{"compound": "a-GeS2", "system": "reaction S-S + CH3OH → S-OCH3 + H-S of one molecule with one S-S bond, at one 2.05 Å bond picked as typical, with the attacked S bonded to 1 S and 1 Ge, and the leaving S to 1 S and 1 Ge at an angle of 93° to the bond, in the product", "method": "r2SCAN+rVV10", "remark": "a learned potential made the glass", "internuclear distance r(S–S), attacked atom to leaving atom [Å]": 4.44, "separation between the S under attack and the incoming molecule's O [Å]": 1.65, "internuclear distance r from the transferred H to the O of the attacking molecule [Å]": 4.21, "distance of the transferred hydrogen atom from the leaving sulfur atom [Å]": 1.35}